DFT results

r2SCAN+rVV10 run on cubic cesium lithium molybdate finished: bulk modulus = 39 GPa
the study of doping limits (r2SCAN, against HSE06's band edges) run on lead-tin yellow type I (space group P4_2/mbc, no. 135) finished: p-type doping limit above the valence-band top = 0.13 eV, n-type doping limit below the conduction-band bottom = -0.09 eV
DD-r2SCANH with spin-orbit coupling run on Br2 Cs4 Pd1 Te2 (space group Cmmm, no. 65) finished: calculated band gap = 1.58 eV
r²SCAN run on TlSrHfSbO6 (space group F-43m) finished: density = 8.48 g/cm³, energy above competing phases = 53 meV/atom, cohesive energy = 5.46 eV/atom
r²SCAN run on Cu2Te (space group P-3m1) finished: formation energy = -0.05 eV per atom [experimental value: Cu2Te (phase not stated): formation enthalpy -10 kcal/mol (298 K)]
r²SCAN run on MgZn2Te3 (space group Cc), (33-1) surface finished: surface energy = 0.33 J/m²
r²SCAN run on Rb8Zn11GeS16 (space group C2) finished: bulk modulus = 31 GPa
r²SCAN run on Hf2Rh2In intermetallic (space group P4/mbm, no. 127) finished: net magnetic moment = 0.00 μB per atom
r2SCAN disordered spins run on CoIr3Be4 intermetallic (space group Im-3m, no. 229), transition: Néel finished: mean-field Néel temperature from disordered spins = 61 K
r²SCAN run on ordered Mg0.5Cd0.5Te (space group P-4m2, no. 115), (112) facet (remark: on (112), next to Cd and Te) finished: barrier to splitting adsorbed H2 in r2SCAN = 1.65 eV, barrier to splitting gaseous H2 in r2SCAN = 1.56 eV, transition-state energy for splitting H2 in r2SCAN = 1.56 eV
r2SCAN+rVV10 run on gadolinium indium selenide GdIn7Se20 (space group P1, no. 1) finished: shear modulus = 9 GPa, Young's modulus = 23 GPa
r²SCAN run on yttrium silver silicide Y2AgSi3 (space group P6/mmm, no. 191), (20-21) facet finished: surface energy = 1.09 J/m²